Relaxed structures from a DFT study of these cases:
- C on O's site with added H near the interface of amorphous SiO2 on amorphous InGaZnO4
- C on O's site near the interface of amorphous SiO2 on amorphous InGaZnO4

They can include metastable forms and reference structures, such as a clean host or a free molecule. Learned potentials proposed many of the starting structures, and made any amorphous part.

A periodic cell (CGa20HIn20O149Si35Zn20, charge +4, net moment 1 μB), relaxed in r2SCAN:
246
Lattice="11 0 0 0 11 0 0 0 26.3236" pbc="T T T"
O 6.827 4.615 0.04
O 7.488 10.02 0.136
Si 9.164 10.137 0.108
O 4.6 10.339 0.093
O 6.665 1.964 0.441
O 1.432 7.555 0.448
Zn 8.844 2.208 0.47
Zn 0.377 5.843 0.47
O 9.622 0.551 0.647
O 4.587 3.792 0.556
Ga 6.159 0.229 0.653
O 2.112 2.523 0.693
O 1.915 10.406 0.749
In 5.288 5.862 0.849
O 9.478 6.107 0.978
O 6.416 7.616 1.193
O 9.811 9.04 1.164
Ga 0.667 8.885 1.605
Zn 3.025 3.867 1.898
In 8.402 7.551 1.866
O 9.091 3.351 2.038
In 1.86 1.042 2.143
O 1.084 4.802 2.11
O 5.98 10.879 2.45
Zn 4.708 9.37 2.535
O 3.005 8.344 2.65
O 4.347 5.407 2.686
Ga 10.69 3.725 2.829
O 0.723 10.274 3.045
Zn 7.86 2.501 3.14
O 0.16 7.69 3.1
O 0.386 2.073 3.275
O 6.03 2.853 3.323
O 3.376 10.931 3.318
O 3.052 2.573 3.427
Zn 1.179 6.139 3.518
O 8.196 8.611 3.647
Zn 7.395 10.345 3.692
Ga 5.631 4.577 3.777
Zn 3.916 7.004 3.766
Ga 2.275 9.54 3.832
O 7.066 5.738 3.89
In 4.84 1.266 3.983
O 8.521 0.972 4.159
O 5.218 8.339 4.324
In 10.567 0.496 4.366
O 10.303 4.653 4.427
In 10.022 8.211 4.77
O 2.494 6.348 4.92
Zn 6.914 7.536 4.926
Ga 2.322 2.37 5.154
O 6.161 10.971 5.167
In 8.419 5.01 5.345
O 4.877 4.655 5.452
O 2.009 9.233 5.571
O 1.108 1.091 5.773
O 9.983 10.037 5.753
O 3.949 1.778 5.869
O 7.379 3.285 5.866
O 8.641 7.041 5.874
Zn 5.066 9.439 5.938
In 7.577 1.164 6.132
O 1.835 3.891 6.112
Zn 0.212 4.851 6.154
Ga 3.256 5.109 6.245
O 0.22 6.941 6.173
Ga 1.919 7.666 6.521
H 10.854 1.741 6.645
Ga 5.716 3.699 6.87
O 6.257 8.164 6.973
C 9.777 1.895 7.106
In 1.905 10.675 7.236
O 4.019 10.241 7.294
O 9.444 4.965 7.362
O 3.21 6.613 7.377
Ga 4.427 0.996 7.593
O 6.044 1.908 7.555
Ga 9.921 6.87 7.573
Zn 9.877 10.192 7.712
O 4.014 4.077 7.763
O 6.554 5.165 7.756
O 7.824 10.881 7.894
Zn 5.317 6.721 8.045
O 9.499 2.386 8.149
Ga 7.439 8.972 8.101
O 1.592 8.745 8.173
O 9.208 8.423 8.259
O 2.794 1.405 8.456
O 0.281 0.154 8.55
Ga 7.979 4.403 8.633
Ga 2.698 3.254 8.694
O 0.354 6.378 8.774
O 0.884 3.486 8.979
Ga 6.904 1.089 9.27
In 2.322 7.148 9.43
O 4.478 7.597 9.539
O 5.125 0.52 9.568
Zn 0.199 1.766 9.695
O 7.147 3.007 9.668
Ga 10.88 4.894 9.677
O 6.938 8.932 9.857
O 9.024 5.032 10.001
Zn 0.911 9.661 10.03
In 4.929 9.494 10.144
O 3.551 3.146 10.41
Zn 5.428 3.77 10.54
O 6.2 5.613 10.737
O 3.214 5.785 10.715
O 7.733 0.526 10.811
In 3.245 1.091 10.792
O 2.997 10.048 10.851
O 10.34 10.256 10.976
O 1.367 8.073 11.157
In 8.444 9.496 11.2
O 1.255 1.394 11.319
O 9.918 2.329 11.346
O 0.554 4.984 11.38
Ga 7.949 5.757 11.41
Ga 4.745 6.601 11.353
Zn 2.419 4.298 11.566
In 7.891 2.373 11.814
O 8.855 7.288 11.81
Ga 10.716 0.72 12.1
O 5.76 2.463 12.1
O 4.86 8.381 12.102
In 0.277 6.878 12.468
Zn 10.548 3.806 12.559
O 7.789 4.379 12.628
In 2.733 8.949 12.787
O 3.495 1.293 12.937
O 4.615 5.613 13.117
O 7.613 9.449 13.143
Si 5.072 1.56 13.335
O 5.845 0.148 13.466
O 2.421 4.228 13.518
O 2.283 6.897 13.462
O 10.279 5.443 13.635
Ga 5.792 9.074 13.631
O 9.9 10.93 13.555
O 1.356 10.181 13.747
Zn 8.563 7.813 13.753
O 10.472 8.3 13.793
O 0.006 2.466 13.929
O 8.328 1.998 13.993
In 6.116 4.231 13.953
Si 3.185 5.639 13.973
Zn 7.786 0.136 14.143
In 2.163 2.265 14.258
Si 10.874 9.797 14.261
O 6.616 7.549 14.457
O 4.114 9.208 14.533
O 5.067 2.574 14.573
Si 9.644 2.418 14.899
Si 9.862 5.386 15.202
O 8.702 6.53 15.449
O 9.318 3.894 15.474
O 3.5 5.643 15.544
O 6.472 5.139 15.682
Si 7.048 6.608 15.728
O 10.425 9.889 15.827
O 9.937 1.45 16.14
O 0.147 5.698 16.097
Si 4.119 9.71 16.109
O 2.056 2.074 16.199
O 5.469 10.611 16.192
O 7.947 10.858 16.367
O 2.818 10.565 16.506
Si 9.581 10.969 16.683
O 4.385 3.705 17.081
Si 3.625 5.115 17.087
O 6.719 7.342 17.114
O 4.326 8.487 17.121
Si 6.548 0.213 17.227
Si 2.492 0.976 17.285
O 6.317 1.803 17.391
Si 0.612 5.572 17.639
O 2.119 4.987 17.674
Si 5.319 7.495 17.934
Si 4.982 2.534 18.004
O 4.502 6.111 18.014
O 3.832 1.393 18.109
O 0.583 7.071 18.249
O 9.866 10.795 18.239
O 1.285 0.798 18.334
O 10.569 4.628 18.443
O 6.52 10.505 18.67
Si 10.876 0.744 19.111
O 10.076 2.145 19.211
O 5.387 3.144 19.449
O 5.782 8.088 19.371
O 2.602 8.184 19.576
Si 10.315 3.655 19.712
Si 1.155 7.462 19.7
Si 5.896 9.635 19.892
O 4.367 10.016 20.284
O 3.109 4.065 20.376
O 1.341 6.1 20.545
O 0.166 8.479 20.477
O 0.131 0.122 20.566
O 0.631 3.583 20.632
O 9.082 4.2 20.642
Si 4.681 3.918 20.671
Si 3.32 8.917 20.837
O 5.231 5.431 20.885
Si 1.76 4.631 21.038
O 6.746 9.848 21.239
Si 0.583 9.79 21.348
O 2.173 9.707 21.661
O 4.005 7.746 21.751
O 4.892 3.092 22.046
Si 4.96 6.486 22.078
Si 8.776 4.054 22.221
O 7.488 3.13 22.483
O 6.417 7.048 22.462
O 1.898 4.727 22.644
O 6.058 0.915 22.844
O 10.841 9.805 22.769
Si 6.739 10.453 22.756
O 10.119 3.496 22.936
O 8.852 8.105 22.911
Si 6.075 2.51 22.967
O 8.488 5.475 23.036
O 8.318 10.681 23.105
Si 7.797 6.948 23.24
O 4.316 5.647 23.35
Si 9.414 9.547 23.421
O 6.022 9.487 23.823
Si 2.872 5.079 23.858
O 5.768 2.95 24.514
Si 10.495 3.481 24.502
O 2.246 6.325 24.723
O 0.644 2.393 24.816
O 2.913 3.713 24.764
O 7.496 6.978 24.864
O 2.737 9.104 25.008
O 9.664 9.561 25.02
O 2.87 0.928 25.103
O 10.801 4.965 25.143
O 9.037 3.203 25.221
Si 2.167 2.397 25.383
In 8.639 5.304 25.59
Si 2.651 7.596 25.633
In 6.061 8.497 25.558
Si 3.018 10.479 25.846
Si 5.909 3.273 26.077
O 4.209 7.313 26.105

A periodic cell (CGa20HIn20O149Si35Zn20, charge +4, net moment 1 μB), relaxed in r2SCAN:
246
Lattice="11 0 0 0 11 0 0 0 26.3236" pbc="T T T"
O 6.846 4.548 0.018
O 7.548 9.971 0.209
Si 9.238 10.107 0.15
O 4.602 10.264 0.171
O 6.678 1.903 0.415
Zn 8.812 2.165 0.516
Zn 0.392 5.771 0.506
O 1.469 7.459 0.466
O 4.601 3.739 0.556
Ga 6.187 0.171 0.663
O 9.68 0.539 0.654
O 2.097 2.507 0.708
In 5.324 5.801 0.829
O 1.919 10.374 0.799
O 9.49 6.039 0.982
O 6.487 7.524 1.155
O 9.909 9.014 1.19
Ga 0.788 8.738 1.737
In 8.476 7.546 1.839
Zn 2.996 3.859 1.91
In 1.803 1.013 2.14
O 9.045 3.304 2.097
O 1.038 4.735 2.151
Zn 4.585 9.418 2.516
O 5.943 10.89 2.46
O 4.3 5.401 2.642
O 2.771 8.406 2.683
Ga 10.668 3.636 2.827
O 0.01 7.558 3.111
O 0.667 10.2 3.181
O 0.374 2.013 3.318
Zn 7.817 2.53 3.27
O 5.973 2.879 3.259
O 3.367 10.948 3.306
O 3.05 2.557 3.434
Zn 3.767 6.999 3.627
O 8.108 8.615 3.605
Zn 0.831 5.939 3.736
Zn 7.351 10.354 3.68
Ga 5.574 4.589 3.764
O 7.009 5.747 3.86
In 4.856 1.271 3.958
Ga 2.258 9.65 3.957
O 8.495 0.939 4.175
O 5.082 8.329 4.266
In 10.541 0.508 4.483
O 10.384 4.554 4.505
In 9.915 8.326 4.72
O 2.43 6.228 4.848
Zn 6.821 7.533 4.853
Ga 2.364 2.294 5.148
O 6.123 10.949 5.179
In 8.442 5.043 5.254
O 4.796 4.662 5.436
O 1.272 0.898 5.695
O 7.357 3.316 5.688
O 2.432 9.188 5.69
O 8.604 7.032 5.805
O 3.984 1.707 5.884
Zn 5.017 9.425 5.948
O 9.961 10.056 5.86
In 7.574 1.13 6.148
O 1.794 3.764 6.142
O 0.154 7.281 6.111
Ga 1.93 7.502 6.184
Ga 3.166 5.054 6.277
Zn 10.902 3.879 6.411
Ga 5.728 3.754 6.798
O 6.276 8.182 6.925
C 9.482 2.344 7.022
H 0.116 1.055 7.255
In 2.098 10.684 7.259
O 9.415 4.979 7.358
O 2.987 6.61 7.368
Ga 9.9 6.844 7.428
O 6.085 2.043 7.531
O 4.204 10.252 7.536
Ga 4.508 1.089 7.647
O 6.576 5.165 7.734
O 3.989 4.108 7.768
Zn 10.37 9.779 7.844
O 7.653 10.96 7.936
Ga 7.474 9.083 8.02
O 0.087 0.592 8.111
Zn 5.476 6.756 8.113
O 9.122 2.475 8.167
O 9.157 8.36 8.216
O 2.796 1.448 8.431
O 1.318 9.157 8.447
Ga 2.628 3.3 8.653
Ga 7.971 4.397 8.661
O 0.298 6.494 8.738
O 0.787 3.588 8.869
Ga 6.941 1.144 9.31
In 2.221 7.281 9.342
O 4.408 7.651 9.424
O 5.122 0.716 9.614
Zn 0.038 1.92 9.594
O 7.086 3.062 9.749
Ga 10.838 5.027 9.661
O 6.862 8.977 9.763
In 4.875 9.599 9.865
O 8.99 5.077 10.02
Zn 1.037 9.838 10.347
O 3.433 3.214 10.399
Zn 5.353 3.801 10.511
O 6.128 5.66 10.659
O 3.136 5.909 10.667
O 10.144 10.248 10.668
In 3.205 1.144 10.759
O 7.702 0.593 10.906
O 1.115 0.948 10.911
O 3.119 10.09 10.889
O 1.416 8.118 11.217
In 8.301 9.482 11.189
O 9.933 2.385 11.305
Ga 4.693 6.682 11.263
O 0.538 5.026 11.356
Ga 7.862 5.807 11.391
Zn 2.43 4.429 11.573
In 7.857 2.465 11.848
O 8.684 7.365 11.793
Ga 10.528 0.66 11.868
O 4.875 8.38 12.068
O 5.696 2.626 12.179
In 0.367 6.894 12.522
Zn 10.594 3.834 12.572
O 7.729 4.452 12.634
In 2.828 8.975 12.793
O 3.368 1.393 12.867
O 4.566 5.653 13.079
O 7.554 9.507 13.204
Si 4.943 1.647 13.32
O 9.93 10.921 13.408
O 5.763 0.286 13.487
O 2.353 4.334 13.522
O 2.293 6.974 13.547
O 10.277 5.481 13.623
Ga 5.8 8.967 13.615
Zn 8.554 7.828 13.745
O 10.439 8.319 13.722
O 1.395 10.125 13.721
O 0.069 2.526 13.936
In 6.008 4.275 13.918
O 8.376 2.004 13.964
Si 3.185 5.697 13.996
Zn 7.654 0.213 14.158
Si 10.889 9.816 14.171
In 2.265 2.427 14.392
O 6.634 7.445 14.404
O 4.179 9.193 14.546
O 4.769 2.679 14.553
Si 9.696 2.435 14.872
Si 9.877 5.392 15.198
O 9.336 3.901 15.456
O 8.723 6.529 15.471
O 3.554 5.63 15.552
O 6.512 5.072 15.67
Si 7.069 6.551 15.712
O 10.413 9.915 15.727
O 9.97 1.458 16.109
O 0.17 5.688 16.091
Si 4.162 9.713 16.118
O 5.516 10.597 16.214
O 2.009 2.08 16.293
O 7.969 10.883 16.364
O 2.864 10.587 16.477
Si 9.609 10.976 16.637
O 4.399 3.699 17.108
Si 3.649 5.112 17.106
O 6.711 7.322 17.068
O 4.333 8.489 17.135
Si 6.585 0.215 17.25
Si 2.521 0.958 17.321
O 6.342 1.806 17.381
Si 0.622 5.553 17.64
O 2.137 4.984 17.664
Si 5.339 7.492 17.928
Si 5.013 2.527 18.018
O 4.521 6.11 18.028
O 3.873 1.376 18.122
O 9.923 10.758 18.182
O 0.584 7.044 18.264
O 1.352 0.712 18.395
O 10.595 4.587 18.436
O 6.556 10.518 18.699
Si 10.906 0.684 19.106
O 10.122 2.095 19.182
O 5.834 8.081 19.352
O 5.436 3.132 19.456
O 2.616 8.144 19.586
Si 10.351 3.601 19.701
Si 1.169 7.42 19.716
Si 5.924 9.619 19.902
O 4.387 9.982 20.273
O 3.144 4.037 20.353
O 1.361 6.05 20.541
O 0.184 8.425 20.51
O 0.101 0.059 20.568
O 0.668 3.53 20.62
O 9.116 4.129 20.636
Si 4.713 3.899 20.674
Si 3.338 8.889 20.84
O 5.258 5.413 20.89
Si 1.792 4.583 21.03
O 6.757 9.803 21.262
Si 0.594 9.749 21.366
O 2.191 9.688 21.654
O 4.033 7.723 21.755
O 4.91 3.061 22.041
Si 4.987 6.461 22.089
Si 8.805 4.004 22.217
O 7.505 3.098 22.487
O 6.443 7.028 22.474
O 1.94 4.67 22.634
O 6.079 0.88 22.828
O 10.871 9.773 22.795
Si 6.768 10.421 22.776
O 10.135 3.44 22.949
O 8.88 8.079 22.916
Si 6.091 2.473 22.963
O 8.528 5.441 22.998
O 8.347 10.651 23.111
Si 7.837 6.906 23.23
O 4.346 5.608 23.351
Si 9.44 9.516 23.444
Si 2.899 5.037 23.856
O 6.057 9.48 23.873
O 5.766 2.9 24.505
Si 10.517 3.419 24.517
O 2.273 6.298 24.694
O 0.676 2.332 24.806
O 2.931 3.677 24.773
O 7.542 6.918 24.852
O 9.676 9.526 25.042
O 2.738 9.067 25.053
O 2.909 0.889 25.158
O 10.833 4.903 25.153
O 9.068 3.141 25.251
Si 2.188 2.36 25.398
In 8.665 5.246 25.594
Si 2.672 7.541 25.643
In 6.126 8.435 25.575
Si 3.025 10.435 25.899
Si 5.914 3.216 26.07
O 4.231 7.269 26.118

A periodic cell (CGa20HIn20O149Si35Zn20, charge +2, net moment 1 μB), relaxed in r2SCAN:
246
Lattice="11 0 0 0 11 0 0 0 26.3236" pbc="T T T"
O 6.792 4.536 0.069
O 7.391 9.916 0.091
Si 9.053 9.955 0.196
O 6.613 1.863 0.466
Zn 8.785 2.03 0.502
O 4.546 3.712 0.545
Zn 0.339 5.674 0.538
O 1.359 7.482 0.495
O 2.15 2.51 0.636
Ga 6.108 0.127 0.74
O 2.023 10.47 0.685
O 9.484 0.345 0.834
In 5.207 5.775 0.852
O 9.41 5.957 0.974
O 9.587 8.784 1.224
O 6.294 7.564 1.319
Ga 0.369 8.497 1.744
In 1.922 0.994 2.041
O 9.002 3.188 2.05
Zn 2.996 3.829 1.958
O 1.056 4.635 2.086
In 8.252 7.168 2.104
O 5.935 10.661 2.505
O 3.286 8.219 2.601
Zn 5.18 8.81 2.568
Ga 10.657 3.505 2.735
O 4.395 5.273 2.72
O 0.733 9.859 3.008
O 0.332 1.809 3.073
O 10.898 7.265 3.096
O 3.233 0.013 3.334
Zn 7.787 2.418 3.25
O 5.926 2.709 3.327
O 3.03 2.586 3.506
O 8.05 8.472 3.736
Ga 2.462 9.427 3.666
Ga 5.701 4.464 3.828
O 7.19 5.611 3.833
Zn 0.874 5.72 3.813
Zn 3.908 6.825 3.812
Zn 7.354 10.261 3.842
In 10.493 0.252 4.118
In 4.797 1.104 4.073
O 8.484 0.88 4.221
O 10.459 4.415 4.345
O 5.241 8.107 4.521
In 9.906 8.092 4.734
O 2.428 6.213 4.88
Zn 6.906 7.301 5.146
Ga 2.296 2.34 5.168
In 8.68 4.813 5.32
O 6.13 10.921 5.276
O 4.85 4.646 5.48
O 2.414 9.211 5.51
O 10.009 9.924 5.629
O 0.933 1.043 5.723
O 7.348 3.265 5.672
O 8.681 6.81 5.926
O 3.635 1.284 5.977
Zn 5.154 9.325 6.108
In 7.631 1.207 6.247
H 9.948 1.294 6.218
O 1.85 3.795 6.161
O 0.193 7.298 6.203
Ga 1.969 7.562 6.18
Ga 3.196 5.058 6.351
C 10.916 1.512 6.709
Ga 5.77 3.802 6.889
Zn 0.089 3.454 7.096
O 6.373 8.028 7.097
In 2.202 10.738 7.073
O 9.634 4.787 7.37
O 2.965 6.628 7.38
O 5.956 2.023 7.494
Ga 9.981 6.715 7.513
Zn 10.553 9.643 7.496
O 4.251 10.148 7.649
O 0.031 0.631 7.805
Ga 4.487 0.996 7.82
O 4.024 4.104 7.833
O 6.762 5.052 7.831
O 7.605 10.862 7.869
Ga 7.575 9.026 8.072
O 8.611 2.242 8.197
O 9.292 8.362 8.214
O 1.396 9.186 8.271
Zn 5.79 6.649 8.489
O 2.793 1.38 8.576
Ga 8.158 4.031 8.6
Ga 2.694 3.243 8.758
O 0.916 3.641 8.943
O 0.31 6.5 8.876
Ga 7.006 1.275 9.167
In 2.29 7.185 9.345
Zn 9.822 1.246 9.38
O 4.439 7.643 9.504
O 5.225 0.692 9.692
Ga 10.886 4.956 9.727
O 6.965 8.929 9.827
O 6.95 3.104 9.892
In 4.918 9.6 9.883
O 9.024 4.995 9.952
Zn 1.174 9.8 10.149
O 3.536 3.226 10.477
O 8.005 0.636 10.64
Zn 5.353 3.918 10.56
O 6.171 5.82 10.637
O 10.534 10.731 10.563
O 3.169 5.874 10.752
O 3.033 10.201 10.871
In 3.311 1.222 11.002
In 8.556 9.571 11.039
O 1.44 8.163 11.182
O 9.887 2.498 11.276
Ga 7.962 5.847 11.261
O 0.523 5.068 11.441
Ga 4.689 6.731 11.366
Zn 2.362 4.358 11.598
O 8.941 7.358 11.688
In 7.847 2.485 11.791
Ga 10.823 1.034 11.973
O 1.465 1.808 11.962
O 4.863 8.505 12.067
O 5.775 2.542 12.25
In 0.34 6.946 12.47
Zn 10.408 3.961 12.581
O 7.8 4.531 12.572
In 2.809 9.011 12.802
O 7.705 9.515 12.957
O 3.677 1.21 13.122
O 4.644 5.694 13.12
O 9.987 0.018 13.278
Si 5.202 1.599 13.513
O 2.478 4.261 13.543
O 2.306 6.952 13.488
Ga 5.847 9.213 13.55
O 6.005 0.185 13.564
Zn 8.592 7.866 13.626
O 10.227 5.608 13.677
O 10.486 8.424 13.703
O 1.422 10.255 13.744
In 6.158 4.298 13.946
Zn 7.956 0.169 13.975
O 8.282 2.076 13.983
In 2.009 2.202 14.043
O 10.858 2.687 13.999
Si 3.208 5.676 13.975
Si 10.901 9.928 14.13
O 6.692 7.755 14.434
O 4.157 9.274 14.521
O 5.299 2.605 14.743
Si 9.522 2.587 14.936
Si 9.8 5.509 15.232
O 9.127 4.059 15.486
O 8.711 6.709 15.5
O 6.448 5.335 15.621
O 3.502 5.718 15.554
Si 7.052 6.786 15.703
O 10.363 10.099 15.661
O 2.072 2.087 16.024
O 0.104 5.693 16.136
Si 4.094 9.766 16.091
O 9.81 1.611 16.18
O 5.415 10.689 16.233
O 7.918 10.888 16.39
O 2.769 10.588 16.485
Si 9.537 0.084 16.639
O 4.42 3.783 17.094
Si 3.624 5.168 17.079
O 6.678 7.481 17.099
O 4.265 8.543 17.116
Si 6.529 0.259 17.234
Si 2.466 1.05 17.173
O 6.331 1.849 17.428
O 2.118 4.999 17.673
Si 0.603 5.566 17.661
Si 5.275 7.567 17.919
O 3.799 1.457 18.021
Si 4.973 2.572 17.985
O 4.479 6.175 18.017
O 9.913 10.823 18.168
O 1.27 0.942 18.259
O 0.574 7.073 18.262
O 10.57 4.623 18.487
O 6.482 10.549 18.683
Si 10.896 0.766 19.072
O 10.048 2.136 19.261
O 5.731 8.132 19.369
O 5.351 3.123 19.465
O 2.586 8.221 19.593
Si 1.158 7.46 19.709
Si 10.287 3.65 19.752
Si 5.873 9.67 19.901
O 4.352 10.048 20.344
O 3.066 3.979 20.407
O 0.177 0.081 20.498
O 1.381 6.082 20.512
O 0.151 8.438 20.513
O 0.59 3.585 20.686
Si 4.643 3.876 20.693
O 9.053 4.2 20.683
O 5.149 5.406 20.887
Si 3.307 8.931 20.869
Si 1.745 4.617 21.054
O 6.767 9.855 21.222
Si 0.556 9.771 21.359
O 2.142 9.686 21.705
O 4.002 7.748 21.754
O 4.878 3.057 22.068
Si 4.938 6.472 22.081
Si 8.745 4.013 22.262
O 6.43 6.975 22.415
O 7.462 3.076 22.487
O 1.87 4.771 22.649
O 10.771 9.809 22.758
Si 6.712 10.394 22.767
O 6.029 0.859 22.86
Si 6.052 2.454 22.991
O 10.077 3.431 22.966
O 8.838 8.043 23.003
O 8.45 5.418 23.116
O 8.276 10.62 23.177
Si 7.747 6.905 23.301
O 4.29 5.665 23.366
Si 9.388 9.502 23.494
O 5.986 9.356 23.743
Si 2.843 5.096 23.873
O 5.771 2.895 24.533
Si 10.48 3.389 24.532
O 2.914 3.706 24.72
O 2.194 6.317 24.747
O 0.67 2.332 24.781
O 7.381 6.912 24.904
O 2.929 0.926 24.991
O 2.703 9.063 25.006
O 9.666 9.52 25.088
O 10.77 4.88 25.152
Si 2.204 2.367 25.338
O 9.048 3.064 25.274
In 8.592 5.196 25.587
In 5.951 8.475 25.561
Si 2.586 7.582 25.683
Si 3.055 10.481 25.778
Si 5.881 3.185 26.111
O 4.154 7.26 26.118
O 4.658 10.301 26.236

A periodic cell (CGa20HIn20O149Si35Zn20, charge +4, net moment 1 μB), relaxed in r2SCAN:
246
Lattice="11 0 0 0 11 0 0 0 26.3236" pbc="T T T"
O 6.812 4.556 0.062
O 7.436 9.939 0.107
Si 9.107 10.059 0.151
O 6.619 1.898 0.479
Zn 8.817 2.126 0.469
O 4.559 3.745 0.538
Zn 0.354 5.743 0.514
O 1.411 7.488 0.476
O 2.138 2.473 0.647
Ga 6.125 0.152 0.699
O 1.931 10.361 0.7
O 9.512 0.452 0.79
In 5.253 5.799 0.839
O 9.422 6.035 0.942
O 9.724 8.921 1.182
O 6.297 7.626 1.305
Ga 0.55 8.691 1.663
Zn 3.011 3.81 1.909
In 8.328 7.407 1.898
In 1.883 0.959 2.046
O 9.07 3.284 2.034
O 1.078 4.683 2.083
Zn 5.137 8.893 2.518
O 5.984 10.707 2.479
O 3.255 8.26 2.602
O 4.418 5.303 2.704
Ga 10.707 3.57 2.775
O 0.383 1.898 3.133
Zn 7.863 2.411 3.14
O 0.056 7.425 3.053
O 0.76 10.003 3.065
O 3.311 0.002 3.258
O 6.04 2.729 3.41
O 3.12 2.583 3.45
O 8.104 8.509 3.645
Zn 0.925 5.824 3.723
Ga 2.47 9.476 3.7
Ga 5.682 4.477 3.815
Zn 3.926 6.865 3.769
Zn 7.429 10.299 3.763
O 7.151 5.608 3.887
In 4.851 1.12 4.005
O 8.537 0.922 4.184
In 10.59 0.39 4.309
O 10.492 4.489 4.426
O 5.257 8.149 4.478
In 9.957 8.16 4.655
O 2.475 6.209 4.867
Ga 2.335 2.257 5.082
Zn 6.926 7.364 5.054
O 6.174 10.888 5.225
In 8.618 4.887 5.267
O 4.893 4.634 5.49
O 2.468 9.172 5.519
O 1.129 0.964 5.63
O 9.913 9.96 5.648
O 3.808 1.403 5.92
O 7.449 3.276 5.898
O 8.68 6.912 5.858
O 1.906 3.772 6.046
Zn 5.132 9.332 6.079
In 7.6 1.138 6.178
O 0.19 7.3 6.159
Ga 1.972 7.533 6.152
Ga 3.251 5.044 6.313
H 10.226 2.277 6.585
Zn 0.26 4.139 6.835
Ga 5.79 3.771 6.907
In 2.168 10.766 6.994
O 6.352 8.079 7.111
O 9.583 4.925 7.336
C 9.75 1.733 7.422
O 2.898 6.579 7.392
Ga 9.925 6.858 7.477
Zn 10.439 9.764 7.493
O 5.991 1.998 7.567
O 4.208 10.165 7.6
Ga 4.451 1.012 7.733
O 4.025 4.08 7.808
O 6.718 5.09 7.854
O 10.439 0.761 7.989
O 7.555 10.942 7.952
Ga 7.505 9.087 8.123
O 9.226 8.434 8.238
O 1.218 9.401 8.249
O 9.046 2.429 8.336
O 2.735 1.381 8.493
Zn 5.752 6.683 8.465
Ga 8.141 4.139 8.586
Ga 2.667 3.233 8.71
O 0.909 3.771 8.73
O 0.262 6.554 8.846
Ga 6.836 1.179 9.275
In 2.273 7.094 9.379
O 4.391 7.623 9.488
O 5.095 0.652 9.72
Ga 10.868 4.984 9.687
O 7.04 3.032 9.815
Zn 9.711 1.125 9.851
O 6.91 8.963 9.877
In 4.831 9.566 9.922
O 9.017 4.989 9.98
Zn 1.078 9.74 10.178
O 3.513 3.182 10.424
Zn 5.38 3.843 10.528
O 6.151 5.771 10.63
O 7.937 0.6 10.693
O 3.19 5.81 10.745
O 2.948 10.16 10.877
O 10.479 10.587 10.867
In 3.219 1.188 10.97
O 1.418 8.081 11.155
In 8.503 9.499 11.157
Ga 7.927 5.813 11.301
O 9.866 2.379 11.429
O 0.538 5.022 11.387
Ga 4.683 6.681 11.39
Zn 2.384 4.309 11.596
O 8.897 7.324 11.723
In 7.827 2.467 11.891
O 1.434 1.811 11.987
O 5.739 2.46 12.146
O 4.827 8.467 12.062
Ga 10.841 0.966 12.293
In 0.322 6.897 12.485
Zn 10.544 3.879 12.597
O 7.702 4.505 12.594
In 2.774 8.998 12.82
O 3.647 1.129 13.069
O 4.609 5.664 13.122
O 7.67 9.45 13.062
Si 5.172 1.546 13.434
O 5.988 0.15 13.535
O 2.43 4.254 13.54
O 2.282 6.936 13.487
O 9.886 10.945 13.499
Ga 5.816 9.142 13.578
O 10.241 5.512 13.655
Zn 8.563 7.799 13.69
O 1.335 10.23 13.715
O 10.47 8.34 13.755
O 8.246 2.047 14.036
O 10.862 2.533 13.985
In 6.096 4.295 13.996
Si 3.177 5.662 13.988
In 2.089 2.193 14.084
Zn 7.877 0.115 14.162
Si 10.861 9.832 14.242
O 6.616 7.626 14.429
O 4.13 9.243 14.521
O 5.199 2.582 14.646
Si 9.528 2.506 14.961
Si 9.822 5.455 15.226
O 9.206 3.991 15.508
O 8.692 6.633 15.456
O 3.507 5.687 15.552
O 6.462 5.241 15.697
Si 7.032 6.711 15.723
O 10.409 9.962 15.8
O 2.073 2.08 16.049
O 0.119 5.716 16.115
Si 4.092 9.737 16.101
O 9.836 1.516 16.183
O 5.432 10.642 16.206
O 7.925 10.844 16.374
O 2.773 10.576 16.471
Si 9.552 0.007 16.696
O 4.4 3.744 17.078
Si 3.621 5.14 17.088
O 6.685 7.448 17.1
O 4.272 8.514 17.119
Si 6.524 0.226 17.231
Si 2.459 1.025 17.191
O 6.312 1.816 17.399
O 2.111 4.99 17.665
Si 0.605 5.58 17.652
Si 5.282 7.539 17.93
O 3.793 1.425 18.038
Si 4.964 2.547 17.987
O 4.49 6.142 18.014
O 1.237 0.903 18.238
O 9.862 10.815 18.243
O 0.591 7.083 18.252
O 10.559 4.64 18.46
O 6.491 10.52 18.673
Si 10.88 0.779 19.095
O 10.044 2.158 19.247
O 5.745 8.108 19.373
O 5.354 3.12 19.452
O 2.604 8.203 19.594
Si 10.291 3.672 19.735
Si 1.16 7.473 19.705
Si 5.885 9.648 19.902
O 4.367 10.03 20.339
O 3.087 4.042 20.38
O 0.201 0.13 20.525
O 1.348 6.103 20.535
O 0.161 8.483 20.479
O 0.608 3.593 20.648
Si 4.659 3.897 20.676
O 9.067 4.237 20.673
O 5.202 5.414 20.883
Si 3.319 8.919 20.87
Si 1.748 4.633 21.041
O 6.779 9.848 21.22
Si 0.58 9.796 21.347
O 2.162 9.688 21.699
O 4.004 7.734 21.765
O 4.876 3.079 22.056
Si 4.951 6.466 22.081
Si 8.758 4.051 22.248
O 6.423 7.006 22.449
O 7.468 3.126 22.482
O 1.882 4.739 22.643
O 10.797 9.823 22.746
Si 6.727 10.431 22.745
O 6.045 0.894 22.822
O 10.098 3.474 22.947
Si 6.061 2.485 22.968
O 8.841 8.082 23.002
O 8.466 5.453 23.124
O 8.291 10.662 23.147
Si 7.76 6.94 23.299
O 4.306 5.634 23.358
Si 9.404 9.546 23.46
O 5.991 9.43 23.758
Si 2.866 5.046 23.859
O 5.779 2.902 24.524
Si 10.487 3.417 24.511
O 2.921 3.653 24.714
O 0.646 2.332 24.792
O 2.228 6.259 24.759
O 7.405 6.954 24.915
O 2.874 0.872 25.042
O 2.728 9.032 24.991
O 9.693 9.596 25.054
O 9.029 3.112 25.224
O 10.783 4.893 25.165
Si 2.179 2.339 25.34
In 5.961 8.499 25.531
In 8.609 5.229 25.555
Si 2.624 7.544 25.653
Si 3.019 10.428 25.804
Si 5.89 3.21 26.093
O 4.195 7.256 26.097
O 4.623 10.29 26.308
